| formula | symmetry | theory | states at Fermi level with spin-orbit coupling [per eV per atom] | cohesive energy with spin-orbit coupling [eV/atom] |
|---|---|---|---|---|
| TiMnIr6 | P4/mmm | DFT (r2SCAN) | 0.84 | 6.28 |